Mo growth on Mo(110) by thermal ALD, half-cycle A: Mo(CH2CHCH2)4, half-cycle B: HCOOH (doses: 10 Pa for 2 s then 100 Pa for 10 s, with 5 s purges) was studied in a mean-field microkinetic model on r2SCAN+rVV10//rev-vdW-DF2 (worse than guessing on published processes) (remark: this model missed its lab check; the precursor already loosens a ligand as it lands; the model has no sink for the precursor's carbon, so any that stays limits growth; saturation is unsure, as dense layers rebuild the surface; no growth of Mo, with solid MoO2 favoured; that may be false, as this functional puts deposition too far uphill), where its net GPC (Mo, 100 °C) equals 0.00 atoms/nm² and its net GPC (Mo, 200 °C) equals 0.00 atoms/nm².